Simulation summary

## K2NaHfOF5 in I4mm
SevenNet-l3i5 (machine-learned potential) results
volume: 17 Å³/atom

## V2TiReS8 in Pmm2
DFT-r2SCAN results
net moment: 0.1 μB/atom